Computed values

When SrCa3Au6Ag2 [F222] is calculated with PET-OMat-S (machine-learned potential) (remark: doubtful: the cell and its end members may not have kept one structure), the energy of mixing from Sr2Au3Ag and Ca2Au3Ag in the Fmmm structure is 5.436 meV/atom.